Calculated properties

Task: estimate the r2SCAN+rVV10 result for monoclinic (P21/c) Hf0.5Zr0.5O2 with Ni on 6.25% of the cation sites and compensating vacancies on 3.12% of the O sites (stress-free, one quasi-random Hf15Zr15Ni2O62 cell).
Answer: ⟨Z*⟩ of Ni 2.08 e, ⟨Z*⟩ of Hf 5.14 e, ⟨Z*⟩ of Zr 5.20 e and ⟨Z*⟩ of O -2.57 e